CHGNet 0.3.0 (machine-learned potential) predicts that a 2D sheet of ZrHfS4 (uniaxially strained by +2.4% along a shortest lattice vector) has a total energy per atom referenced to zero strain of 2.654 meV/atom and a uniaxial membrane stress (negative in compression) of 0.935 N/m.

SevenNet-0 (machine-learned potential) gives RuCoNi2Si8 (Cm) (+1% uniaxial strain along [100]) a volume of 13.7 Å³ per atom.

PBE predicts that rutile WO2 (P42/mnm) (remark: doubtful) has a DOS near E_F (about ±0.4 eV) of 0.304 states/eV per atom.

PET-MAD-S 1.6+D3(BJ) (machine-learned potential) predicts that tetragonal tin disulfide (#122) (remark: doubtful: it relaxed to a cell whose proportions differ from the given one's by over 8%) has a volume of 26.9 Å³ per atom.